Computed values

harmonic transition-state theory on RPBE//rev-vdW-DF2 run on Ir(cod)(Cp)* → Ir(cyclo[CCH2CH2CHCHCH2CH2CH])(Cp)* + H* on Ir(111), cod: 1,5-cyclooctadiene (remark: an adsorbate's ring lies on the surface, and has nearly left its metal) finished: log10 of the backward rate constant in s⁻¹ (300 °C, per site at unit coverages) = -11.2
harmonic transition-state theory on RPBE//rev-vdW-DF2 run on reaction Ru(C6H6)(tmm)* → Ru(cyclo[CCHCHCHCHCH])(tmm)* + H* on Ru(0001), tmm: trimethylenemethane (remark: an adsorbate's ring lies on the surface, and has nearly left its metal) finished: log10 of the backward rate constant in s⁻¹ (300 °C, per site at unit coverages) = -10.5
harmonic transition-state theory on RPBE//rev-vdW-DF2 run on the reaction Rh(C2H4)2(Cp)* → Rh(C2H4)(Cp)* + C2H4* on Rh(100) (remark: a bond is so stretched that an adsorbate may be little more than its pieces; a pose with a barely broken bond is lower; an earlier saddle may be higher) finished: log10 of the backward rate constant in s⁻¹ (300 °C, per site at unit coverages) = 2.4
harmonic transition-state theory on rev-vdW-DF2 run on reaction step from WF6* and Si(CH3)3* to WF5* and SiF(CH3)3* on the W(110) facet (remark: this method missed its lab check on barriers; the path may rise further; a lower path, on which other bonds change too, may exist; only an estimate, as no saddle converged; further bonds break past the saddle) finished: log10 of the backward rate constant in s⁻¹ (300 °C, per site at unit coverages) = -5.8
harmonic transition-state theory on r2SCAN+rVV10//rev-vdW-DF2 run on the reaction Si3H8* → SiH3SiH2SiH2* + H* on Si-terminated Mo3Si(110) precovered with 5.9 I per nm², 1.35 nm² cell (remark: the same calculation in rev-vdW-DF2 missed its lab check on clean surfaces' barriers; the barrier may be far too high, as the top wasn't joined to the reactant; getting through the layer probably has a higher barrier; no saddle, as the path falls straight to the products) finished: log10 of the backward rate constant in s⁻¹ (300 °C, per site at unit coverages) = 10.1, log10 of the reaction probability per collision from the gas (300 °C, if the layer doesn't block it) = -9.4
harmonic transition-state theory on RPBE//rev-vdW-DF2 run on AlH(CH3)2(ad) → Al(CH3)2(ad) + H(ad) on Al/Ni-terminated NiAl(110) precovered with CH2CHCH2 at 3.2 × 10¹⁴ cm⁻², lateral cell area: 0.94 nm² (remark: the layer rearranges into a lower form than its reference) finished: log10 of the backward rate constant in s⁻¹ (300 °C, per site at unit coverages) = 8.9
harmonic transition-state theory on optB88-vdW//rev-vdW-DF2 run on breakdown of SiI2CH2CHCH2 already adsorbed on Co/Si-terminated CoSi2(110) into CH2CHCH2* and SiI2* (remark: the same calculation in rev-vdW-DF2 missed its lab check on barriers; an adsorbate has partly split; no saddle, and the path may rise further) finished: log10 of the backward rate constant in s⁻¹ (300 °C, per site at unit coverages) = 8.7
harmonic transition-state theory on r2SCAN+rVV10//rev-vdW-DF2 run on SiH2Cl2(ad) → SiH2Cl(ad) + Cl(ad) on Ni/Si-terminated NiSi(111) precovered with CO at 8.6 × 10¹⁴ cm⁻², lateral cell area: 1.16 nm² (remark: the same calculation in rev-vdW-DF2 missed its lab check on clean surfaces' barriers; the surface itself rearranges; the layer rearranges into a higher form than its reference, and a lower one may exist; the barrier may be too high, as the path starts above the reactants' lowest state) finished: log10 of the backward rate constant in s⁻¹ (300 °C, per site at unit coverages) = -15.4
harmonic transition-state theory on RPBE//rev-vdW-DF2 run on adsorbed SiH2I2 → adsorbed SiHI2 + adsorbed H on Co/Si-terminated CoSi(100) bearing 1.3 iPr-amd ligands per nm², 1.56 nm² cell, iPr-amd: N,N'-diisopropylacetamidinate (remark: a bond is so stretched that an adsorbate may be little more than its pieces) finished: log10 of the backward rate constant in s⁻¹ (300 °C, per site at unit coverages) = 6.9
harmonic transition-state theory on rev-vdW-DF2 run on the reaction Mo(CH3C(O)CC(CH3)O)(acac)* → Mo(acac)* + CH3C(O)CC(CH3)O* on Mo(110) precovered with 11.4 O per nm², 1.75 nm² cell, acac: acetylacetonate (remark: this method missed its lab check on clean surfaces' barriers; the layer has a lower arrangement that the search missed; the layer rearranges into a higher form than its reference, and a lower one may exist; the barrier may be too low, as DFT didn't follow the whole path) finished: log10 of the backward rate constant in s⁻¹ (300 °C, per site at unit coverages) = -11.8
harmonic transition-state theory on optB88-vdW//rev-vdW-DF2 run on CH3C(O)CHC(CH2)O* → CH3C(O)CHCCH2* + O* elementary reaction on Si-terminated IrSi ((011) facet, axes b < a < c) with an Si precoverage of 15.3 per nm², lateral cell area: 1.57 nm² (remark: the same calculation in rev-vdW-DF2 missed its lab check on clean surfaces' barriers; the surface itself rearranges; the barrier may be too high, as the path starts above the reactants' lowest state; the layer is metastable) finished: log10 of the backward rate constant in s⁻¹ (300 °C, per site at unit coverages) = -6.0